Simulation summary

non-crystalline Ga-Zn oxide of metal composition Ga:Zn = 1:2, Zn atom (bonded to 4 O; 2.98 Å from the defect) at interstitial H (charge -1; as H on metal; nearest metals Ga at 1.6 Å, Ga at 2.4 Å, Zn at 3.0 Å, Zn at 3.2 Å and Zn at 3.3 Å) | HSE06 on r2SCAN geometries (remark: such values missed their lab check; a learned potential made the glass; usually not the lowest form at this charge; includes a lasting rearrangement of the glass) | ⁶⁷Zn quadrupole coupling constant (C_Q): 16.2 MHz
non-crystalline Ga-Zn oxide of metal composition Ga:Zn = 1:1, Zn atom (bonded to 4 O; 3.47 Å from the defect) at an O vacancy (charge 0; the missing O was bonded to 2 Ga and 1 Zn; nearest metals Zn at 1.5 Å, Ga at 1.6 Å, Ga at 2.5 Å, Zn at 3.0 Å and Ga at 3.3 Å) | HSE06 on r2SCAN geometries (remark: such values missed their lab check; a learned potential made the glass) | ⁶⁷Zn quadrupole coupling constant (C_Q): 10.6 MHz